Calculated properties

| Crystal | Space group | Method | Remark | Effective mass of electrons [m₀] |
|---|---|---|---|---|
| Mg5SeTe4 | I-4m2 | r²SCAN | - | 0.24 |
| ScAl4N5 | I-4m2 | GGA-PBEsol | - | 0.45 |
| SrAlSnH | P3m1 | LDA | - | 0.28 |
| Ge2BO3Br | P321 | GGA-PBEsol | doubtful | 1.08 |